Computed values

According to optB88-vdW, an Ir dopant on a Nb site (Ir(Nb)) in CrB-type NbB (1 out of 14) (remark: doubtful: it includes the strain energy of another functional's geometry) has a substitution energy E_sub of 1.77 eV.

According to DFT-r2SCAN, an Ir dopant on a Co site (Ir(Co)) (next to 8 Si) in tetragonal MoCo3Si5 in No. 119 (1 out of 12) has a substitution energy E_sub of -0.36 eV.

At the DFT-HSE06 level, an In dopant on a Ru site (In(Ru)) in B20 RuGe (1 out of 16) (remark: doubtful: it includes the strain energy of another functional's geometry) shows a substitution energy E_sub of 2.60 eV.

According to DFT-r2SCAN, a Fe dopant on a Zn site (Fe(Zn)) (site 1 of 2) in monoclinic MgCd3Zn2O6 in No. 6 (1 out of 4) has a substitution energy E_sub of 0.41 eV.